Calculated properties

## Ti3SiC2 in P63/mmc, Cd migration by the vacancy mechanism, on Si's site, paired with a vacancy of Si
DFT (r2SCAN) results
Bader atomic charge of cadmium in the transition-state configuration: -0.89 e
transition-state cadmium magnetic moment: 0 Bohr magnetons
V_rel (saddle point): 9.0 Å3
nearest cadmium-silicon distance at the transition state: 2.53 Å
nearest cadmium-titanium distance at the transition state: 2.56 Å
nearest cadmium-carbon distance at the transition state: 3.25 Å

## GaN, Zn interstitial (Zn_i), neutral, 1e20 defects/cm³
HSE06 (partly with r2SCAN force constants) + T-matrix and Boltzmann transport results
remark: the same calculation in r2SCAN missed its lab check
mean phonon-defect scattering rate at 1 THz (force-constant perturbation only): 0.073 ns⁻¹
mean phonon-defect scattering rate at 1.5 THz (force-constant perturbation only): 0.42 ns⁻¹
mean phonon-defect scattering rate at 2 THz (force-constant perturbation only): 1.6 ns⁻¹
mean phonon-defect scattering rate at 3 THz (force-constant perturbation only): 19 ns⁻¹
mean phonon-defect scattering rate at 4 THz (force-constant perturbation only): 120 ns⁻¹
mean phonon-defect scattering rate at 6 THz (force-constant perturbation only): 110 ns⁻¹

## first intermediate in the aqueous oxidation of the Si-C bond of Si(OH)F2-CH2SiH3 (a cluster model of SiC or SiCO) by peracetic acid, 3 further explicit waters, etchant at 1 mol/L, multistep oxidation; at this point: adduct
ωB97M-V/SMD//B3LYP-D4 results
bond order (Wiberg) of the Si–C linkage to the departing fragment: 0.75
central Si atomic charge (IAO): 1.87 e
intrinsic atomic orbital (IAO) charge of the departing carbon: -1.12 e

## loss of one H atom from adsorbed SiH2Br to the surface, forming SiHBr* and H*, on Si-terminated Mo5Si3(110)
harmonic transition-state theory on rev-vdW-DF2 results
remark: this method missed its lab check on barriers
200 °C forward rate constant, log10(k/s⁻¹): 5.6
300 °C forward rate constant, log10(k/s⁻¹): 7.0
400 °C forward rate constant, log10(k/s⁻¹): 8.0
log10 of the reverse rate coefficient in s⁻¹ per surface site at 300 °C, for unit coverages of the reacting species: 5.9

## ZnF2(110) with one added ZnF2 unit, reaction Zn* + PMe3(g) → Zn(PMe3)* at the added Zn atom (originally bonded to 5 F), 1.65 nm² cell
HSE06-D3(BJ)//r2SCAN+rVV10 results
remark: not checked against measurements; a state may be metastable
ΔE_uptake of the ligand: -1.98 eV

## shorted capacitor of wurtzite Al0.67Sc0.33N (0001) on Pt(111) and under Zr-ended ZrN(111), 8 cation planes thick, ordered alloy with zigzag chains of the rarer cation, fcc Pt and rock-salt ZrN strained to fit the film, abrupt single-domain model, at the bottom electrode
LDA on r2SCAN+rVV10 geometries results
remark: the same calculation in r2SCAN+rVV10 missed its lab check; a band edge may be pinned at the Fermi level; includes any change in the interface's bonding
switching-induced shift of the electron injection barrier (P away from minus toward the electrode): -0.53 eV

## amorphous In-Ga oxide (In:Ga = 1:5), O atom (bonded to 1 In and 2 Ga; 3.95 Å from the defect) at interstitial H (charge +1; as a hydroxyl; nearest metals Ga at 2.3 Å, Ga at 2.5 Å, Ga at 2.6 Å, Ga at 3.0 Å and Ga at 3.2 Å)
LAK on r2SCAN geometries results
remark: such values missed their lab check; a learned potential made the glass
C_Q (e²qQ/h) of ¹⁷O: 4.34 MHz

## dissociation of adsorbed Si3H8 into adsorbed SiH3SiH2SiH2 and adsorbed H on the Si-terminated (011) surface of IrSi (b < a < c setting) precovered with 8.9 Cl per nm², 1.57 nm² cell
optB88-vdW//rev-vdW-DF2 results
remark: the same calculation in rev-vdW-DF2 missed its lab check on clean surfaces' barriers; the saddle has no imaginary mode on a rigid slab; DFT didn't follow the whole path; it binds differently on the clean surface; the clean surface's value is doubtful
transition-state destabilization relative to the clean surface, both energies referenced to the gas (positive = less stable): 0.42 eV

## AlN, substitutional O impurity at the N site adjacent to a substitutional Ti impurity at the Al site (O_N–Ti_Al), charge -1, spin 3/2, about C1 symmetry, nucleus: Al with 4 N at 1.85 to 1.90 Å, 5.23 Å from the atom with the most spin
hybrid DFT (HSE06) results
remark: the isotropic part lacks core polarization
isotropic hyperfine parameter a for ²⁷Al: 16.2 MHz
²⁷Al dipolar hyperfine coupling b (A∥ = a_iso + 2b): 0.79 MHz

## substrate-free TiO2 film (tetragonal rutile, P42/mnm) with (001) orientation and 10 layers of cations, 2×2 cell, with 8 HF taken up on each face per 84 Å² cell
r2SCAN+rVV10 results
remark: not checked against measurements
surface energy σ (mean of both faces, relative to the crystal and free HF at 0 K): -1.04 J/m²
E_ads per HF on the clean slab (negative if exothermic): -1.779 eV

## gas-phase reaction AlMe2(GeH3) → AlMe2 + GeH3
a collision-limit estimate on ωB97M-V//PBE0-D3(BJ) results
remark: not checked against measurements
upper bound on log10(k∞/s⁻¹) at 200 °C: -14.9
upper bound on log10(k∞/s⁻¹) at 300 °C: -9.3
upper bound on log10(k∞/s⁻¹) at 400 °C: -5.4

## TaC in Fm-3m, cubic, suspended 0.6 nm diameter [110]-oriented nanowire, 8 atoms per repeat, as Ta4C4, 300 K, current along the wire
PBEsol on rescaled r2SCAN geometries results
remark: not checked against measurements; gapped, so only thermal carriers conduct and the value is very unsure
Sharvin conductance: 0.383 G₀
ballistic conductance per unit cross-sectional area: 0.106 ×10¹⁵ S/m²
ballistic conductance per unit area relative to bulk: 0.0981
conductivity normalised by its bulk value at the same constant τ: 0.0203

## the reaction CH3OH* → CH3O* + H* on Mo(110) precovered with 2.3 acac per nm², 1.75 nm² cell, acac: acetylacetonate
r2SCAN+rVV10//rev-vdW-DF2 results
remark: not checked against measurements; the layer has a lower arrangement that the search missed
reaction energy with each species adsorbed separately: -1.54 eV

## gaseous CuCp(NMe3), name: (cyclopentadienyl)(trimethylamine)copper
G0W0@ωB97X-D3(BJ)//ωB97X-D3(BJ) results
remark: not checked against measurements
binding energy of occupied level 1 counted down from the HOMO, degenerate levels counted once: 6.7 eV
binding energy of occupied level 2 counted down from the HOMO, degenerate levels counted once: 7.9 eV
binding energy of occupied level 3 counted down from the HOMO, degenerate levels counted once: 8.6 eV
binding energy of occupied level 4 counted down from the HOMO, degenerate levels counted once: 9.2 eV
binding energy of occupied level 5 counted down from the HOMO, degenerate levels counted once: 11.2 eV
binding energy of occupied level 6 counted down from the HOMO, degenerate levels counted once: 12.0 eV

## amorphous indium gallium oxide with an atomic In:Ga ratio of 3:1, O atom (of a hydroxyl; neighbours Ga at 1.94 Å (which has 4 O), In at 2.29 Å (5 O), In at 2.35 Å (6 O); H at 0.978 Å; 0.98 Å from the defect) at interstitial H (charge +1; as a hydroxyl; nearest metals Ga at 2.4 Å, In at 2.6 Å, In at 2.7 Å, In at 3.4 Å and In at 3.6 Å)
LAK ΔSCF on r2SCAN geometries results
remark: a learned potential made the glass; without the cell's charged background, about 0.2 eV higher per unit of positive charge
O 1s binding energy relative to the average for oxygen in the defect-free film: 2.96 eV

## atomic Si adsorbate on the Pt(111) slab, 2.1 Si atoms/nm², most stable site
rev-vdW-DF2 results
vibrational wavenumber of Si in the frozen host (lowest of its three modes): 217 1/cm
Si vibrational frequency (second highest of three modes, frozen lattice): 220 1/cm
vibrational wavenumber of Si in the frozen host (highest of its three modes): 350 1/cm